Computed values

formula	space group	functional	result
Na2Ga3	I4/mmm	r²SCAN+rVV10	calculated energy gap 0.23 eV
trigonal Ga6Al2S9	P3m1, #156	r²SCAN+rVV10	mass fraction released as S in the first step 25.3 %
rhombohedral Tl3SbS3	R3m, #160	HSEsol	formation energy from the elements -0.29 eV/atom
tetragonal GaZr2AsS2	P-4m2, #115	PBE	cell volume per atom 18.0 Å³/atom
rhombohedral CsLa2Ni2Se2	R-3m, #166	r²SCAN+rVV10	net magnetization 0.00 μ_B/atom
orthorhombic LiCa2YO4	Fmm2, #42	HSE06	calculated energy gap 5.71 eV
PON	R32	HSE06	calculated minimum direct energy gap 7.02 eV
rhombohedral GdAgS2	R-3m, #166	r²SCAN+rVV10	max. atomic moment 6.95 Bohr magnetons; net magnetization 0.00 T; FM stabilisation energy against the most favourable competing order -3 meV per magnetic atom